Computed values

MgZnTe2 [P-4m2] was studied in DFT (PBEsol), where its calculated direct band gap equals 1.539 eV. zinc-blende Si₀.₅Ge₀.₅ (-1% biaxial strain in the (001) plane) was studied in PBE0, where its calculated direct band gap equals 3.524 eV.